Computed values

An In atom (neighbours O at 2.11, 2.12, 2.17, 2.24 and 2.31 Å; nearest metal In at 3.27 Å; 2.46 Å from the defect) at an O vacancy (charge +1; the missing O was bonded to 2 In and 2 Zn; nearest metals Zn at 1.9 Å, In at 2.0 Å, In at 2.5 Å, Zn at 3.0 Å and Ga at 3.4 Å) in amorphous In-Ga-Zn-O (In:Ga:Zn = 1:1:2) was studied in LAK on r2SCAN geometries (remark: not checked against measurements; a learned potential made the glass; the isotropic part lacks core polarization; this form is never the stable one in HSE06), where its ¹¹⁵In hyperfine tensor average (A_xx + A_yy + A_zz)/3 equals 84.0 MHz, its smallest-magnitude principal value of the ¹¹⁵In hyperfine tensor equals 76.0 MHz, its ¹¹⁵In HFCC (intermediate-magnitude principal component) equals 77.0 MHz and its principal value of A(¹¹⁵In) with the largest magnitude equals 99.0 MHz.
An In atom (neighbours O at 2.14, 2.15, 2.27 and 2.30 Å; nearest metal Zn at 3.29 Å; 2.18 Å from the defect) with the most spin in its sphere at an O vacancy (charge +1; the missing O was bonded to 1 In and 3 Zn; nearest metals In at 2.2 Å, Zn at 2.2 Å, Zn at 2.3 Å, Zn at 2.5 Å and Zn at 3.7 Å) in amorphous In-Ga-Zn oxide (In:Ga:Zn = 2:1:2) was studied in HSE06 on r2SCAN geometries (remark: a learned potential made the glass; it may ionize in a larger cell; this form is never the stable one in HSE06), where its local s spin magnetization inside the PAW sphere equals 0.180 electrons, its on-site p spin magnetisation within the PAW radius equals 0.068 electrons and its local d spin magnetization in the PAW sphere equals 0.003 electrons.
An O atom (bonded to C; one of 3 alike) of intact adsorbed Mo(CO)6 on Co(0001) (clean surface) (coverage 1.19 per nm²) was studied in r2SCAN on r2SCAN+rVV10 geometries (remark: at best metastable, as a reacted form is lower), where its Bader effective charge of oxygen in the ground state equals -1.13 e and its spread of initial-state O 1s binding-energy shifts over like sites (maximum minus minimum) equals 0.20 eV.
Within LC-ωPBE-D3(BJ)/SMD//B3LYP-D4, the reaction of the HF₂⁻ ion with Ge(GeH₃)₂(SiH₃)-H (a cluster model of SiGe) in water that breaks the Ge-H bond (3 further explicit waters, etchant at 1 mol/L, direct path with no adduct) (remark: this method missed its lab check) is found to have a G_rel of the reactant complex (RC) at 25 °C, with the infinitely separated reactants set to zero of 25.9 kJ/mol, a ΔG_TS relative to the free reactants at 25 °C (Ge–F formed, Ge–H broken, H transferred) of 142.8 kJ/mol and a G_rel of the product complex (25 °C, reference: infinitely separated reactants) of 38.1 kJ/mol.
W migration by the interstitial mechanism in HfZrO4 [Pc] (an ordered alloy, path: the lowest for long-range travel along one line, charge +2) was studied in r2SCAN (remark: a rival form or path lies close; not checked against measurements), where its lowest eigenvalue of the saddle-point elastic dipole tensor relative to the orientation-averaged ground state (positive for lattice expansion) equals -26.2 eV, its middle principal value of the elastic dipole difference between the transition state and the orientational average of the ground state, positive for expansion equals 0.4 eV and its maximum eigenvalue of the elastic dipole difference P_saddle − ⟨P_gs⟩, with ⟨ ⟩ the average over orientations (positive = expansive) equals 9.7 eV.
a single Ru adatom on Cu(111) with Ga in a quarter of its top layer was studied in transition-state theory on PBEsol with r2SCAN+rVV10's prefactor (remark: not checked against measurements; the added element's arrangement is assumed; only a scale, as the barrier is under 3 kT), where its surface-diffusion hop rate per path, lowest-barrier direction, 250 °C equals 1.6e+11 s⁻¹ and its surface-diffusion hop rate per path, lowest-barrier direction, 400 °C equals 2.9e+11 s⁻¹.
Within r2SCAN+rVV10, free-standing monolayer 1H-WSe2 with a vacancy of one W and all its six Se neighbours (in a periodic sheet of 74 atoms) is found to have an energy of the highest occupied state referenced to the vacuum level of -5.24 eV and a LUMO energy relative to the vacuum level of -4.92 eV.
Within harmonic transition-state theory on RPBE//rev-vdW-DF2, CH₃NCH* → CH₃N* + CH* on the Si-terminated C49-TiSi₂(021) surface (a < c < b) is found to have a decadic logarithm of the forward rate coefficient in s⁻¹ at 200 °C of 3.7, a decadic logarithm of the forward rate coefficient in s⁻¹ at 300 °C of 5.3, a decadic logarithm of the forward rate coefficient in s⁻¹ at 400 °C of 6.4 and a lg(k_rev/s⁻¹) at 300 °C, site-normalised, unit coverages of -2.3.
wurtzite GaN co-doped with Ca (4.17% of cation sites) and Ta (2.08% of cation sites) (stress-free, one quasi-random Ga45Ca2TaN48 cell, uniform polarization reversal through the layered hexagonal structure) was studied in r2SCAN+rVV10 (remark: this method missed its lab check; real films switch at far lower fields), where its ideal coercive field from the steepest point of the switching energy profile, forward equals 37.5 MV/cm and its intrinsic coercive field from the maximum slope of the switching path, backward equals 37.4 MV/cm.
HfBe₅ [#191] (r2SCAN structure) was studied in r2SCAN + Boltzmann transport with a constant mean free path (remark: not checked against measurements), where its transverse orbital magnetoresistance Δρ/ρ at Bλ = 100 T nm (averaged over three axes) equals 1.6 %, its transverse orbital magnetoresistance Δρ/ρ at Bλ = 1000 T nm (averaged over three axes) equals 68 %, its longitudinal Lorentz-force magnetoresistance Δρ/ρ_0 (three-axis mean, B × mean free path = 100 T nm) equals 0.45 % and its longitudinal Lorentz-force magnetoresistance Δρ/ρ_0 (three-axis mean, B × mean free path = 1000 T nm) equals 6.5 %.
Within r2SCAN, the (211) twin interface in C11b-type MoSi₂ (remark: not checked against measurements) is found to have a work of separation into two free surfaces of 3.24 J/m^2.
A Zn atom (bonded to 3 O; 3.23 Å from the defect) at an O vacancy (charge 0; the missing O was bonded to 1 In, 1 Ga and 1 Zn; nearest metals Ga at 1.5 Å, Zn at 1.7 Å, In at 2.4 Å, Zn at 3.2 Å and In at 3.7 Å) in amorphous In-Ga-Zn-O (In:Ga:Zn = 5:1:6) was studied in HSE06 on r2SCAN geometries (remark: such values missed their lab check; a learned potential made the glass), where its ⁶⁷Zn quadrupolar coupling constant C_Q equals 52.1 MHz.
the sulfur–cobalt neutral-atom pair in isolation (lowest electronic state found, head-on collision, by centre-of-mass energy) was studied in scalar-relativistic CCSD(T) (remark: not checked against measurements; less sure, as one determinant describes the pair poorly), where its distance of closest approach r_0 at E = 3000 eV equals 0.3152 Å.
An H atom (neighbours In at 2.02 Å (which has 5 O), In at 2.16 Å (5 O), In at 2.32 Å (4 O); nearest O at 2.53 and 2.81 Å) at an O vacancy holding one H (charge 0; as H on metal; the missing O was bonded to 3 In; nearest metals In at 2.0 Å, In at 2.3 Å, In at 2.5 Å, In at 3.0 Å and In at 3.5 Å) in amorphous In-Ga-Zn oxide (In:Ga:Zn = 3:2:1) was studied in HSE06 on r2SCAN geometries (remark: not checked against measurements; a learned potential made the glass; it may ionize in a larger cell; this form is never the stable one in HSE06), where its one-third of the trace of the ¹H hyperfine tensor equals 85 MHz, its weakest principal hyperfine coupling to the hydrogen-1 nucleus equals 80.0 MHz, its principal value of A(¹H) with the second-largest magnitude equals 81.0 MHz and its principal value of A(¹H) with the largest magnitude equals 94.0 MHz.
Li replacing Mo at the peak of the γ-surface path for a 1/2[11̄1] displacement on (110) in molybdenum (Mo) [#229] was studied in r2SCAN (remark: not checked against measurements), where its segregation energy at the site closest to the fault plane (negative = bound) equals -0.499 eV and its Δγ per 1% of sites (dilute random solution estimate) equals -21.4 mJ/m².
a single Ru adatom at a B step (with a triangular microfacet), with Ge in every third site of its edge, of Ru(0001) was studied in transition-state theory on RPBE with PBEsol's prefactor (remark: the same calculation in r2SCAN+rVV10 missed its lab check on barriers; the adatom is metastable, as it's lower once it enters or rearranges the surface; functionals disagree on its spin; the added element's arrangement is assumed), where its Γ_hop per path on the terrace at 25 °C equals 0.19 s⁻¹, its Γ_hop per path on the terrace at 100 °C equals 89 s⁻¹, its Γ_hop per path on the terrace at 250 °C equals 97000 s⁻¹ and its Γ_hop per path on the terrace at 400 °C equals 4.7e+06 s⁻¹.
The reaction Si-H + H2S → Si-SH + H2 of one molecule with one Si-H bond in hydrogenated amorphous silicon nitride (SiN:H) with 20% H (modelled as Si44N62H26) (at one 1.48 Å bond picked as typical, with the attacked Si bonded to 2 H and 2 N, and the leaving H to 1 Si) was studied in r2SCAN on r2SCAN+rVV10 geometries (remark: barely checked against measurements; the glass is a bond-switching model; other bonds change too; probably about 0.2 eV too low, to judge by coupled cluster on molecules), where its energy of the transition state with respect to the separated reactants (free molecule and glass) equals 2.47 eV.
One impact of a neutral 25 eV H atom on monoclinic-phase HfO₂(1̄11) without adsorbates (incident along the normal, on a line that passes 0.80 Å from O 1.2 Å below the top and 1.59 Å from Hf 1.2 Å below the top, slab at 0 K, at the moment of the greatest force on the projectile) was studied in r2SCAN molecular dynamics (remark: one trajectory, not a mean), where its force on the incident particle equals 47.1 eV/Å, its separation between the projectile and its nearest O neighbour equals 0.67 Å and its projectile kinetic energy equals 15.75 eV.
Within transition-state theory on r2SCAN+rVV10, the reaction MoCl5 → MoCl5* (between the inhibitors) at a full inhibitor layer of 1-hexyne (bound by BuCCH → C6H9* + ½ H2; 5.6 per nm²) on bare TiN(100) (1.78 nm² cell, gas at 10 Pa) (remark: not checked against measurements; from a constrained structure, not a true saddle; the adsorbed precursor is ionized, so this holds only at about one per cell; the inhibitors move aside, over an unknown barrier; the top may be a constrained point on the way into the layer; with estimated vibrations) is found to have a log10(ν / s⁻¹) of the reaction out of the adsorbed state at 400 °C of 12.2 and a log10(k/s⁻¹) from the adsorbed state at 400 °C of 5.7.
the chromium–arsenic neutral-atom pair in isolation (lowest electronic state found, classical scattering by the repulsive part of the potential, by centre-of-mass energy) was studied in scalar-relativistic CCSD(T) (remark: not checked against measurements; less sure, as one determinant describes the pair poorly), where its momentum-transfer cross section at 100 eV equals 3.76 Å², its momentum-transfer cross section at 300 eV equals 2.30 Å² and its momentum-transfer cross section at 1000 eV equals 1.17 Å².
the dissociative attachment of a free electron to TaI₃ (gas phase, products TaI₂⁻ and I) was studied in PBE0-D3(BJ)//ωB97X-D3(BJ) (remark: not checked against measurements; includes a large, rough spin-orbit shift; a ground state's spin is unsure), where its minimum energy thermochemically required for the reaction at 0 K equals 1.74 eV.
an adlayer of atomic I on Si-terminated NbSi2(10-12) (1.53 nm² cell) was studied in optB88-vdW//rev-vdW-DF2 (remark: not checked against measurements), where its integral formation energy per adsorbate at 0.7 nm⁻², referred to gaseous I2 equals -1.67 eV, its integral formation energy per adsorbate at 2.6 nm⁻², referred to gaseous I2 equals -1.69 eV, its integral formation energy per adsorbate at 3.9 nm⁻², referred to gaseous I2 equals -1.64 eV and its integral formation energy per adsorbate at 5.2 nm⁻², referred to gaseous I2 equals -1.63 eV.
gaseous GeMe3(GeH3) was studied in PBE0-D3(BJ), where its molecular dipole equals 1.25 D, its energy of the highest occupied molecular orbital equals -7.38 eV, its calculated energy difference between the LUMO and the HOMO equals 7.02 eV, its ZPE correction to the electronic energy equals 349.4 kJ/mol, its standard molar entropy at 298 K equals 420 J/(mol K) and its harmonic ν̃ of the most intense IR band equals 787 1/cm.
The reaction O-H* + O-Hf(C5H5)(NMe2)2* → (O)2Hf(C5H5)(NMe2)* + HNMe2 (later ligand exchange; following O-H* + HfCp(NMe2)3 → O-Hf(C5H5)(NMe2)2* + HNMe2; the grafted Hf is bonded to two O and one OH of the surface) on hydroxylated ZrO₂ (monoclinic) (001), 7.5 bridging OH/nm^2 (1.07 nm² cell) was studied in HSE06-D3(BJ)//r2SCAN+rVV10 (remark: r2SCAN+rVV10 missed its lab check on barriers), where its E_a equals 0.46 eV, its reverse barrier from the adsorbed products equals 0.48 eV and its overall energy barrier including desorption (largest rise from any state to a later one) equals 0.87 eV.